* Zn2SbTe (P-6m2): WC density of states within about 0.2 eV of the Fermi level 0.352 states/eV per atom
* Ir2HfTiY (I-4m2, #119): DFT (r2SCAN) density of states within about 0.2 eV of the Fermi level 0.874 states/eV per atom, Drude plasma energy (mean over directions) 3.027 eV, Drude plasma energy (in the basal plane) 3.001 eV, Drude plasma energy (along c) 3.078 eV, resistivity times mean free path, ρλ (mean over directions) 16.68 10⁻¹⁶ Ω m², resistivity times mean free path, ρλ (in the basal plane) 16.65 10⁻¹⁶ Ω m²
* AlGaNSb (P3m1, #156): r2SCAN+rVV10 density of states within about 0.2 eV of the Fermi level 0.257 states/eV per atom
* Ga2Cu2YMg (P-3m1, #164): hybrid DFT (HSE06) density of states within about 0.2 eV of the Fermi level 0.396 states/eV per atom
* CaAlGa3 (I-4m2): hybrid DFT (HSE06) density of states within about 0.2 eV of the Fermi level 0.188 states/eV per atom
* ZrHfO (P3m1, #156), +2.4% shear strain between [0001] and [1-100]: DFT (PBEsol) density of states within about 0.2 eV of the Fermi level 0.296 states/eV per atom, mean Fermi velocity 5.133 10⁵ m/s, Drude plasma energy (mean over directions) 4.042 eV, resistivity times mean free path, ρλ (mean over directions) 17.89 10⁻¹⁶ Ω m², energy relative to the unstrained cell 2.782 meV/atom, shear stress 2.394 GPa
* Ra2ErMoO6 (Fm-3m): LDA (VWN) density of states within about 0.2 eV of the Fermi level 1.320 states/eV per atom, spin polarisation near the Fermi level -88.75 %, largest spin moment on one atom 2.613 μB
* CuSnGe (F-43m, #216): MS0 (remark: doubtful) density of states within about 0.2 eV of the Fermi level 0.476 states/eV per atom, mean Fermi velocity 10.15 10⁵ m/s